{"formula": "Li4Ce3Ge4", "sg": "Immm", "xc": "DFT (r2SCAN)", "net magnetization [μB per atom]": 0.00}
{"formula": "Sr2YZrAs4", "sg": "P2/m", "xc": "r2SCAN+rVV10", "Sr 4d PDOS at E_F (states/eV/Sr atom)": 0.18, "Y 4d PDOS at E_F (states/eV/Y atom)": 0.15, "Zr 4d PDOS at E_F (states/eV/Zr atom)": 0.16, "As 4s PDOS at E_F (states/eV/As atom)": 0.004, "As 4p PDOS at E_F (states/eV/As atom)": 0.52}
{"formula": "CrTa2Te6", "sg": "P-1", "xc": "r2SCAN+rVV10", "single-crystal elastic constant C11 [GPa]": 38.9, "single-crystal elastic constant C12 [GPa]": 15.5, "single-crystal elastic constant C13 [GPa]": 20.4, "single-crystal elastic constant C22 [GPa]": 65.8, "single-crystal elastic constant C23 [GPa]": 14.3, "single-crystal elastic constant C33 [GPa]": 54.6}
{"formula": "C14H10BrNS", "sg": "P-1", "xc": "r2SCAN+rVV10", "electron mass 20° off the a-axis [m₀]": 2.0, "effective mass of electrons at an angle of 20° to the crystallographic b axis [m₀]": 3.2, "m_e* (⊥ ab) [m₀]": 9.1}
{"formula": "KFeGaF6", "sg": "C2/c", "xc": "r2SCAN+U", "electron effective mass along the b axis [m₀]": 0.57, "conduction-band effective mass along a [m₀]": 0.58, "electron effective mass along the c axis [m₀]": 0.68}
{"formula": "C4H14MoN2S4", "sg": "P-1", "xc": "r2SCAN+rVV10", "mean Bader basin volume V_Bader of N [Å³]": 12.5, "mean Bader basin volume V_Bader of H [Å³]": 5.2, "mean Bader basin volume V_Bader of Mo [Å³]": 14.7, "mean Bader basin volume V_Bader of C [Å³]": 8.2, "mean Bader basin volume V_Bader of S [Å³]": 35.1}
{"formula": "LaSc2Ga3", "sg": "P4/mmm", "xc": "DFT (r2SCAN)", "electron occupation of the 5d subshell per lanthanum atom": 2.3, "barycentre of the filled part of the La 5d band referenced to the Fermi energy [eV]": -2.03, "electron occupation of the 4f subshell per lanthanum atom": 0.2, "barycentre of the filled part of the La 4f band referenced to the Fermi energy [eV]": -1.09, "electron occupation of the 3d subshell per scandium atom": 1.9, "barycentre of the filled part of the Sc 3d band referenced to the Fermi energy [eV]": -1.90}
{"formula": "CuAu2ZnAl", "sg": "P21/m", "xc": "DFT (r2SCAN)", "density of states at the Fermi level with spin-orbit coupling [per eV per atom]": 0.19}
{"formula": "MgSc8S4", "sg": "I4/m", "xc": "DFT (r2SCAN)", "shortest Sc–S bond length [Å]": 2.49, "shortest Mg–Sc bond length [Å]": 3.21}
{"formula": "K2PtS15", "sg": "Cc", "xc": "r2SCAN+rVV10", "mean Bader basin volume V_Bader of K [Å³]": 22.8, "mean Bader basin volume V_Bader of Pt [Å³]": 16.2, "mean Bader basin volume V_Bader of S [Å³]": 25.4}
{"formula": "Nb3AuGa2", "sg": "Cmmm", "xc": "DFT (r2SCAN)", "D(E_F) [per eV per atom]": 0.39}
{"formula": "Cs2Hg2SnCl4", "sg": "I4/mmm", "xc": "hybrid DFT (HSE06)", "calculated band gap [eV]": 0.00}
{"formula": "CsSrRhF6", "sg": "Imma", "xc": "DFT (r2SCAN)", "V_zz(Cs) [×10²¹ V/m²]": 6.24, "cesium electric field gradient (EFG) asymmetry parameter": 0.07, "magnitude of C_Q(Cs) [MHz]": 0.517, "Cs NQR frequency ν_NQR (highest line) [MHz]": 0.111, "V_zz(Sr) [×10²¹ V/m²]": 8.19, "strontium electric field gradient (EFG) asymmetry parameter": 0.85}
{"formula": "AgTaO(SeO3)2", "sg": "Cmcm", "xc": "r2SCAN+rVV10", "G [GPa]": 39.5, "Young's modulus of elasticity [GPa]": 94.9, "Poisson's ratio": 0.20, "theoretical density [g cm⁻³]": 6.15, "bulk modulus −V(∂P/∂V) [GPa]": 47.1, "universal anisotropy index A^U": 2.5}
{"formula": "vacancy-ordered double perovskite cesium hexabromopalladate", "xc": "r2SCAN+rVV10", "shortest Pd–Br bond length [Å]": 2.49, "shortest Cs–Br bond length [Å]": 3.74}
{"formula": "Y2NiIr", "sg": "Amm2", "xc": "DFT (r2SCAN)", "mean atoms-in-molecules (AIM) charge on Y [e]": 1.61, "mean atoms-in-molecules (AIM) charge on Ni [e]": -1.19, "mean atoms-in-molecules (AIM) charge on Ir [e]": -2.04}